Simulation summary

| Compound | Space group | Functional | Spin-orbit-induced spin splitting in the valence band [meV] | Valence-band linear Rashba/Dresselhaus spin-splitting coefficient [eV Å] | Spin splitting of the conduction band [meV] | Spin-splitting strength α in the conduction band [eV Å] |
|---|---|---|---|---|---|---|
| orthorhombic YBr2F | Immm | r²SCAN with spin–orbit coupling | 0.00 | 0.00 | 0.00 | 0.00 |